DFT results

formula  symmetry  system  method  remark  result
cubic tantalum carbide  Fm-3m  substrate-free layer, 1.79 nm thick, parallel to the (100) plane, 8-atomic-layer-thick film  DFT (r2SCAN)  -  relaxed interlayer distance between layers 1 and 2 from the top 2.204 angstrom; relaxed interlayer distance between layers 2 and 3 from the top 2.232 angstrom; relaxed interlayer distance between layers 3 and 4 from the top 2.244 angstrom
Ni(111) bearing 4.8 terrace Br per nm²  -  etch step *NiBr + *Br → NiBr2(g) (the Ni is an adatom, and takes Br from the terrace), surface unit cell of 0.83 nm²  RPBE//r2SCAN+rVV10  not checked against measurements; another form of the site takes a further ligand with no barrier  forward activation energy 0.00 eV; energy barrier of the back reaction from the adsorbed products 0.60 eV
4H-SiC  P63mc  P on C's site, 4H polytype, quasi-cubic (k) C site, charge +1  HSE06 (partly with r2SCAN force constants) + T-matrix  not checked against measurements; the defect's scattering is probably a little low; a charged defect's resonance can depend on the cell's size  lowest resonant phonon-scattering frequency, sharp or broad, from the scattering phase shifts 7.5 THz
bixbyite In2O3  Ia-3  Ir on In's site, on the In site with 6 O neighbours at a mean 2.18 Å, net spin 1 μB at charge +1 and 0 μB at charge 0  hybrid DFT (HSE06)  -  configuration-coordinate difference ΔQ between the q = +1 and q = 0 equilibrium geometries 1.37 amu^½ Å; peak atomic displacement for the +1/0 charge-state pair 0.09 angstrom
reaction Ru(EtCp)2* → Ru(cyclo[C(CHCH3)CHCHCHCH])(EtCp)* + H* on Al-terminated RuAl(100) precovered with 6.2 CH3 per nm²  -  1.61 nm² surface supercell  optB88-vdW//rev-vdW-DF2  the same calculation in rev-vdW-DF2 missed its lab check on clean surfaces' barriers; it binds differently on the clean surface  transition-state destabilisation relative to the clean surface, both energies referenced to the gas (positive = less stable) 0.26 eV
F⁻ attack on a SiF$_3$-OSi(OH)$_3$ cluster representing SiO$_2$ with Si–O bond rupture in aqueous medium  -  associative path, 1 extra explicit water, 1 M etchant  LC-ωPBE-D3(BJ)/SMD//B3LYP-D4  this method missed its lab check; the change with temperature is unreliable; with so few waters the barrier may be far off  decadic logarithm of the Eyring–Polanyi rate per bond in s⁻¹ at 80 °C with etchant at 1 mol dm⁻³ 2.5
clean Si(001)-2×1  -  band of the As-H stretch of AsH2 bonded to Si (the higher in wavenumber of 2 such; one mode per cell) at the reacting site after the step AsH3(g) → AsH2* + H* (at the two atoms of one dimer (bare Si and bare Sn)), 2.4 nm² cell  DFT-PBEsol  the product may have lower forms  wave number (harmonic) 2068 1/cm
rupture of the Si–O bond of SiF$_3$-OSi(OH)$_3$ (a molecular model of SiO$_2$) on attack by acetic acid in water  -  3 additional explicit water molecules, 1 M etchant, associative mechanism  PBE0-D3(BJ)/SMD//B3LYP-D4  this method missed its lab check; the change with temperature is unreliable  decadic logarithm of the Eyring–Polanyi rate per bond in s⁻¹ at 80 °C with etchant at 1 mol dm⁻³ 3.1
orthorhombic hafnium oxide  Pca2$_1$  V$_{\mathrm{O}}$-Sc$_{\mathrm{Hf}}$ complex, energetically preferred configuration in each charge state  DD-r2SCAN  not checked against measurements  (1+/0) defect level above the top of the valence band 4.45 eV; pressure coefficient of the (+1/0) transition level relative to the valence band maximum -6 meV/GPa; pressure coefficient of the (+1/0) transition level relative to the conduction band, as depth below the CBM 17 meV/GPa
α-Al2O3  R-3c  F on O's site next to Ge on Al's site, charge +1, spin 1/2, about C1 symmetry  hybrid DFT (HSE06)  this charge is never the stable one  net unpaired spin on all aluminum atoms combined 0.01 electrons; net unpaired spin on all fluorine atoms combined 0.09 electrons; net unpaired spin on all germanium atoms combined 0.45 electrons; net unpaired spin on all oxygen atoms combined 0.45 electrons
β-Si$_3$N$_4$(0001) with surface densities of 6.0 nm⁻² for NH$_2$ and 6.0 nm⁻² for NH  -  band of the symmetric N-H stretch of weakly hydrogen-bonded NH2 bonded to Si (one mode per cell) at the reacting site before the step N-H* + SiCl4 → N-SiCl3* + HCl, 1.5 nm² supercell  r2SCAN+rVV10  -  average length of the stretching bonds 1.011 angstrom; Cartesian interatomic force constant along the bond 41.9 eV/Å²; H···N hydrogen-bond length 2.24 angstrom
beta-gallium oxide  C2/m  Cl$_{\mathrm{O}}$-Be$_{\mathrm{Ga}}$ complex, charge +1, spin 1/2, on the Ga site with 4 O at a mean 1.84 Å and the O site with 3 Ga at a mean 1.91 Å, about C1 symmetry, nucleus: Cl with 1 Be at 2.15 Å and 2 Ga at 2.36 to 2.40 Å, part of the defect, 2.89 Å from the atom with the most spin  PBEsol on HSE06 geometries  the isotropic part lacks core polarization; in a test radical the isotropic part was over 25% off the all-electron value  ³⁵Cl isotropic hyperfine coupling constant 3.25 MHz; ³⁵Cl dipolar hyperfine constant T (A∥ = a$_{iso}$ + 2T) 7.13 MHz